DFT results

r2SCAN meta-GGA run on hexagonal OsTc2C [P-6m2, hexagonal] finished: net magnetic moment μ = 0.0 μB per atom